First-principles data

Ti(NMe2)4 adsorbed on Si(100)-(2×1), with one NH2 and one H on each dimer, and every NH2 on the same side of the row, molecular adsorption, coverage 0.85 nm⁻² by RPBE-D3//r2SCAN+rVV10 (remark: not checked against measurements) => adsorption energy (negative if bound) -0.68 eV
HfCl4 adsorbed on bare β-Si3N4(10-10), coverage 0.76 per nm², intact by HSE06-D3//r2SCAN+rVV10 (remark: not checked against measurements; partly dissociated, with a bond stretched by over 18%; at best metastable, as a reacted form is lower in r2SCAN+rVV10) => adsorption energy (negative if bound) -2.33 eV
CoCp2 adsorbed on α-cristobalite SiO2(101) with 4.9 single silanols per nm², molecular adsorption, coverage 0.61 nm⁻² by ωB97M-V//r2SCAN+rVV10 (remark: the same calculation in r2SCAN+rVV10 missed its lab check) => adsorption energy (negative if bound) -0.76 eV
MoF₃(ads) on Si-terminated MoSi₂(112), tetragonal phase by rev-vdW-DF2 (remark: this method missed its lab check) => adsorption energy (negative if bound) -3.54 eV, formation energy (against Mo(s), HF(g) and H2(g)) -2.03 eV
SiBr₄ adsorbed at the hydroxylated (001) surface of anatase TiO₂, with a terminal OH density of 4.7 nm⁻², molecular adsorption, coverage 0.78 nm⁻² by HSE06-D3//r2SCAN+rVV10 (remark: not checked against measurements; the real surface's reconstruction is left out) => adsorption energy (negative if bound) -0.82 eV
N₂H₄ on the (110) surface of molybdenum precovered with 8.9 chlorine atoms per nm², A = 1.12 nm² by RPBE//rev-vdW-DF2 (remark: the same calculation in rev-vdW-DF2 missed its lab check on clean surfaces; the layer rearranges into a higher form than its reference, and a lower one may exist) => adsorption energy (negative if bound) 0.76 eV, change in adsorption energy from the clean surface (positive if weaker) 1.67 eV
TiF₄ adsorbed on C54-TiSi₂(111) with Si termination by optB88-vdW//rev-vdW-DF2 (remark: the same calculation in rev-vdW-DF2 missed its lab check) => adsorption energy (negative if bound) -0.31 eV, formation energy (against Ti(s), HF(g) and H2(g)) -6.29 eV
N₂H₄ on the (111) surface of iridium precovered with 11.6 fluorine atoms per nm², A = 1.03 nm² by optB88-vdW//rev-vdW-DF2 (remark: the same calculation in rev-vdW-DF2 missed its lab check on clean surfaces) => adsorption energy (negative if bound) -4.21 eV, change in adsorption energy from the clean surface (positive if weaker) -2.57 eV
CH₃CH(CH₃)CH₃* on Ru(0001) by rev-vdW-DF2 (remark: this method missed its lab check) => adsorption energy (negative if bound) -0.54 eV, formation energy (against CH4(g) and H2(g)) 1.36 eV
AlEt3 adsorbed on amorphous HfO2 with 6.7 OH per nm², molecular adsorption, coverage 0.84 nm⁻² by rev-vdW-DF2//r2SCAN+rVV10 (remark: not checked against measurements; one small patch, and a learned potential made the glass; counts from the monomer, though the vapour can be largely dimers) => adsorption energy (negative if bound) -1.66 eV
SiBrCl3 adsorbed on Si-terminated Mo3Si(110) by optB88-vdW//rev-vdW-DF2 (remark: the same calculation in rev-vdW-DF2 missed its lab check; an adsorbed state has a lower form, perhaps behind a barrier) => adsorption energy (negative if bound) -0.60 eV, formation energy (against HCl(g), SiH4(g), HBr(g) and H2(g)) -3.81 eV
1,3-cyclohexadiene adsorbed on bare Cu(111), molecular adsorption, coverage 1.14 nm⁻² by r2SCAN+rVV10 (remark: this method missed its lab check) => adsorption energy (negative if bound) -1.00 eV
Ru(EtCp)2 adsorbed on bare NiSi(010), in the setting Pnma, whose b is the shortest axis, molecular adsorption, coverage 0.44 nm⁻² by rev-vdW-DF2 (remark: not checked against measurements; the thin slab distorts; the surface is metastable, as it has a lower form) => adsorption energy (negative if bound) -1.02 eV
NMe2Pr adsorbed on hydroxylated α-Al2O3(0001), with 15.3 bridging OH per nm², molecular adsorption, coverage 0.73 nm⁻² by HSE06-D3//r2SCAN+rVV10 (remark: not checked against measurements) => adsorption energy (negative if bound) -0.84 eV
HF adsorbed on bare bixbyite-structured In₂O₃(111), molecular adsorption, coverage 0.56 nm⁻² by rev-vdW-DF2//r2SCAN+rVV10 (remark: not checked against measurements; at best metastable, as a reacted form is lower in r2SCAN+rVV10) => adsorption energy (negative if bound) -0.22 eV
SiCl₄ adsorbed on Si₀.₅Ge₀.₅(100) terminated by OH at every dimer Si and H at every dimer Ge, on alternating sides of the row, molecular adsorption, coverage 0.82 nm⁻² by rev-vdW-DF2//r2SCAN+rVV10 (remark: not checked against measurements; one random arrangement of the alloy) => adsorption energy (negative if bound) -0.33 eV
Al/Sc-terminated Al₃Sc(111) with adsorbed CH₃CHCHC(CH₃)O by optB88-vdW//rev-vdW-DF2 (remark: the same calculation in rev-vdW-DF2 missed its lab check) => adsorption energy (negative if bound) -2.30 eV, formation energy (against CH4(g), H2O(g) and H2(g)) 3.01 eV
NH₃ on GaN(0001) covered by Cl at three-quarters of a monolayer, counted per top Ga atom, molecular adsorption, coverage 0.95 nm⁻² by r2SCAN+rVV10 (remark: not checked against measurements; distant slab atoms move, so it may depend on the cell's size; the slab has an unscreened polarization field; at best metastable, as a reacted form is lower in r2SCAN+rVV10) => adsorption energy (negative if bound) -1.41 eV
Al(C2H5)Cl2 adsorbed on Al/Ni-terminated NiAl(110) by rev-vdW-DF2 (remark: this method missed its lab check) => adsorption energy (negative if bound) -1.64 eV, formation energy (against Al(s), CH4(g), HCl(g) and H2(g)) -2.39 eV
Pt(MeCp)Me3 adsorbed on bare Rh(111), molecular adsorption, coverage 1.01 nm⁻² by rev-vdW-DF2 (remark: the same calculation in r2SCAN+rVV10 missed its lab check; partly dissociated, with a bond stretched by over 18%) => adsorption energy (negative if bound) -2.26 eV
WF₆ adsorbed on a clean amorphous InGaZnO₄ surface, molecular adsorption, coverage 0.86 nm⁻² by r2SCAN+rVV10 (remark: not checked against measurements; partly dissociated, with a bond stretched by over 18%; one small patch, and a learned potential made the glass; a bond of the surface opens) => adsorption energy (negative if bound) -2.56 eV
TiCl4 adsorbed on hydroxylated monoclinic ZrO2(-111), with 4.5 bridging OH per nm², coverage 0.75 per nm², intact by r2SCAN+rVV10 (remark: not checked against measurements; a bond of the surface opens) => adsorption energy (negative if bound) -2.87 eV
RuF4 adsorbed on Al-terminated RuAl(100) precovered with 9.3 Al per nm², 1.07 nm² cell by r2SCAN+rVV10//rev-vdW-DF2 (remark: the same calculation in rev-vdW-DF2 missed its lab check on clean surfaces; an adsorbed state may be short-lived) => adsorption energy (negative if bound) -7.03 eV, change in adsorption energy from the clean surface (positive if weaker) 1.46 eV
TiI3 adsorbed on Si-terminated TiSi(210) (axes b < c < a) by optB88-vdW//rev-vdW-DF2 (remark: the same calculation in rev-vdW-DF2 missed its lab check) => adsorption energy (negative if bound) -3.71 eV, formation energy (against Ti(s), HI(g) and H2(g)) -6.33 eV
MoCl₅ adsorbate on a clean CoSi₂(111) substrate ending in a Si/Co/Si trilayer, molecular adsorption, coverage 0.91 nm⁻² by rev-vdW-DF2 (remark: not checked against measurements; at best metastable, as a reacted form is lower in r2SCAN+rVV10) => adsorption energy (negative if bound) -2.66 eV
Al(CH3CH(CH2)CH3)2(CH3CH(CH3)O) adsorbed on Al-terminated Al3Ti(110) by optB88-vdW//rev-vdW-DF2 (remark: the same calculation in rev-vdW-DF2 missed its lab check; some starts fell apart, so it may be short-lived) => adsorption energy (negative if bound) -2.11 eV, formation energy (against Al(s), CH4(g), H2O(g) and H2(g)) 4.06 eV
Pt(MeCp)Me3 adsorbed on a free monolayer of MoS2, with one top S in 16 missing, coverage 0.72 per nm², intact by ωB97M-V//r2SCAN+rVV10 (remark: not checked against measurements; a bond of the surface opens) => adsorption energy (negative if bound) -0.80 eV
HCl adsorbed on bare In0.5Ga0.5As(110), coverage 0.69 per nm², intact by RPA+rSE@PBEsol//r2SCAN+rVV10 (remark: not checked against measurements; the alloy is an ordered stand-in; at best metastable, as a reacted form is lower in r2SCAN+rVV10) => adsorption energy (negative if bound) -0.40 eV
HN(CH₃)₂* on W(110) by r2SCAN+rVV10//rev-vdW-DF2 (remark: the same calculation in rev-vdW-DF2 missed its lab check) => adsorption energy (negative if bound) -1.57 eV, formation energy (against CH4(g), NH3(g) and H2(g)) 0.55 eV
atomic Cl adsorbed on fluorinated β-Ga2O3(010), with 2.9 terminal F and 8.7 bridging F per nm², at an adsorbate coverage of 0.73 per square nanometre by r2SCAN+rVV10 (remark: not checked against measurements; the surface is metastable, as it has a lower form) => adsorption energy (negative if bound) -0.97 eV, adsorption energy (against half a free Cl2 molecule) 0.34 eV
AlCl₃/TiN(100), clean surface, molecular adsorption, coverage 0.86 nm⁻² by rev-vdW-DF2 (remark: the same calculation in r2SCAN+rVV10 missed its lab check; counts from the monomer, though the vapour can be largely dimers) => adsorption energy (negative if bound) -2.64 eV
atomic O adsorbate on a free-standing single layer of WSe₂, at an adsorbate coverage of 0.66 per square nanometre by HSE06-D3//r2SCAN+rVV10 (remark: not checked against measurements) => adsorption energy (negative if bound) -2.73 eV, adsorption energy (against half a free O2 molecule) -0.02 eV